formula & space group & method & result \\
\hline
tetragonal nickel thorium nitride NiThN2 & P4/mmm, no. 123 & PBEsol, harmonic & lowest Γ-point optical phonon frequency (PBEsol, negative if imaginary) -71 cm⁻¹; PBEsol wavenumber of the highest mode at q = 0 with no LO-TO correction 592 cm⁻¹; min ωph(q) over cell-doubling q (PBEsol, < 0 if imaginary) -148 cm⁻¹; largest imaginary phonon frequency from PBEsol (shown as negative, 0 if none) -148 cm⁻¹; highest phonon frequency calculated with PBEsol 707 cm⁻¹ \\
orthorhombic barium molybdenum arsenide BaMo2As2 & Immm, no. 71 & PBEsol, harmonic & lowest Γ-point optical phonon frequency (PBEsol, negative if imaginary) 84 cm⁻¹; PBEsol wavenumber of the highest mode at q = 0 with no LO-TO correction 296 cm⁻¹; min ωph(q) over cell-doubling q (PBEsol, < 0 if imaginary) 46 cm⁻¹; largest imaginary phonon frequency from PBEsol (shown as negative, 0 if none) 0 cm⁻¹; highest phonon frequency calculated with PBEsol 300 cm⁻¹; average phonon frequency (PBEsol) 165 cm⁻¹ \\
half-Heusler PbPdZr & - & PBEsol, harmonic & lowest Γ-point optical phonon frequency (PBEsol, negative if imaginary) 149 cm⁻¹; PBEsol wavenumber of the highest mode at q = 0 with no LO-TO correction 188 cm⁻¹; min ωph(q) over cell-doubling q (PBEsol, < 0 if imaginary) 72 cm⁻¹; largest imaginary phonon frequency from PBEsol (shown as negative, 0 if none) 0 cm⁻¹; highest phonon frequency calculated with PBEsol 204 cm⁻¹; average phonon frequency (PBEsol) 138 cm⁻¹ \\
tetragonal ordered Ta0.5Nb0.5C & I4_1/amd, no. 141 & PBEsol, harmonic & lowest Γ-point optical phonon frequency (PBEsol, negative if imaginary) 157 cm⁻¹; PBEsol wavenumber of the highest mode at q = 0 with no LO-TO correction 629 cm⁻¹; min ωph(q) over cell-doubling q (PBEsol, < 0 if imaginary) 101 cm⁻¹; largest imaginary phonon frequency from PBEsol (shown as negative, 0 if none) 0 cm⁻¹; highest phonon frequency calculated with PBEsol 680 cm⁻¹; average phonon frequency (PBEsol) 386 cm⁻¹ \\
cubic lithium niobium oxide LiNb3O3 & Pm-3m, no. 221 & PBEsol, harmonic & lowest Γ-point optical phonon frequency (PBEsol, negative if imaginary) 98 cm⁻¹; PBEsol wavenumber of the highest mode at q = 0 with no LO-TO correction 477 cm⁻¹; min ωph(q) over cell-doubling q (PBEsol, < 0 if imaginary) -165 cm⁻¹; largest imaginary phonon frequency from PBEsol (shown as negative, 0 if none) -165 cm⁻¹; highest phonon frequency calculated with PBEsol 567 cm⁻¹ \\